First-principles data

* the aqueous cleavage of the Ta-O bond of TaO(OH)2-OTaO(OH)2 (a cluster model of Ta2O5) by HF2⁻, 4 further explicit waters, etchant at 1 mol/L, a path on which the metal first binds the new group: ωB97M-V/SMD//B3LYP-D4 (remark: this method missed its lab check; no saddle was found, so a constrained structure stands in for it; includes the metal's uptake of water; the metal may hold too few waters; forms with a further bridge, which can be much lower, were left out) Eel(TS2) − Eel(separated reactants) for Ta-F bond formation and H transfer -170.2 kJ mol⁻¹
* cleavage of the Si–Si bond in the Si cluster model SiH₂(SiH₃)-SiH₃ by aqueous HF₂⁻, microsolvated by 6 extra waters, 1 mol/L etchant, associative route: ωB97M-V/SMD//B3LYP-D4 (remark: this method missed its lab check; no saddle was found, so a constrained structure stands in for it) electronic energy of the second transition state relative to the separated reactants, Si-Si breaks and H transfer 79.5 kJ mol⁻¹, ΔE(TS3) from separated reactants, Si–F formation with H transfer 73.9 kJ mol⁻¹
* Ga–As oxidation by H₂O₂(aq) in GaAs modeled as the Ga(OH)₂(H₂O)-AsH₂ cluster, 6 additional explicit water molecules, 1 M etchant, stepwise oxidation: ωB97M-V/SMD//B3LYP-D4 (remark: this method missed its lab check; probably too high, as this functional overestimates saddles with a long O-O bond; includes the metal's uptake of water; the metal may hold too few waters) electronic energy of the second transition state relative to the separated reactants, As-O forms, Ga-As breaks, O-O breaks and H transfer 38.8 kJ mol⁻¹
* cleavage of the Si-N bond of SiF₂-NH in ring SiF₂NH(SiH₂NH), a cluster model of silicon nitride, by HF plus H₃O⁺ in water, microsolvated by 3 additional H2O, c(preassociated etchant) = 1 mol/L, associative path: ωB97M-V/SMD//B3LYP-D4 (remark: this method missed its lab check; a structure keeps a stray imaginary mode) electronic energy of the second transition state (Si–N bond breaking) with respect to the isolated reactants -147.2 kJ mol⁻¹